Calculated properties

compound	theory	average Bader atomic charge of Ru [e]	average Bader atomic charge of W [e]
a random hcp Ru0.917W0.083 alloy	r²SCAN	-0.08	0.87